Calculated properties

1. SrAgMnTe3 (P21/m): r²SCAN+rVV10 net moment 0.7 μB/atom
2. FeTlF6 (P-31c): r²SCAN+U net moment 0.0 μB/atom
3. Mn4NbP2 (P4_2/mnm): r2SCAN meta-GGA net moment 0.0 μB/atom
4. ZnCeGe (P6_3/mmc): r2SCAN meta-GGA net moment 0.0 μB/atom
5. GaRhTi (P6_3/mmc): r2SCAN meta-GGA net moment 0.0 μB/atom
6. RuMnTiGe (I-4m2): r2SCAN meta-GGA net moment 0.0 μB/atom
7. Ga2La3Si3 (Cmcm): r2SCAN meta-GGA net moment 0.1 μB/atom
8. C12H9Cl2CuN3S (Cc): r²SCAN+rVV10 net moment 0.0 μB/atom
9. Pu3Cs2O6 (C2/m): r²SCAN+U net moment 1.3 μB/atom
10. La2B5 (C2/c): r2SCAN meta-GGA net moment 0.1 μB/atom
11. Zn2TiHf (P4/mmm): r2SCAN meta-GGA net moment 0.0 μB/atom
12. PuU3Tl4Se8 (R-3m): r²SCAN+rVV10 net moment 0.9 μB/atom
13. Au12Cu3Mn (P4/mmm): r2SCAN meta-GGA net moment 0.0 μB/atom
14. AgLi2GeF8 (Cmmm): r2SCAN meta-GGA net moment 0.0 μB/atom
15. ZnIr2Co (R3m): r2SCAN meta-GGA net moment 0.7 μB/atom
16. ZrHfSc14 (Amm2): r2SCAN meta-GGA net moment 0.5 μB/atom
17. CuPdCl6 (C2/m): r²SCAN+rVV10 net moment 0.0 μB/atom
18. FeGa2Al6 (P-62m): r2SCAN meta-GGA net moment 0.0 μB/atom
19. InY5Ge2 (I4/mcm): r2SCAN meta-GGA net moment 0.1 μB/atom
20. Ni4CoZr (F-43m): r2SCAN meta-GGA net moment 0.4 μB/atom
21. AmLaCl6 (P-6): r²SCAN+rVV10 net moment 0.8 μB/atom
22. Pu2C2Br (C2/c): r2SCAN meta-GGA net moment 0.0 μB/atom
23. BaRuB2O6 (R-3): r2SCAN meta-GGA net moment 0.0 μB/atom
24. MnCdKCl6 (C2/c): r²SCAN+U+rVV10 net moment 0.4 μB/atom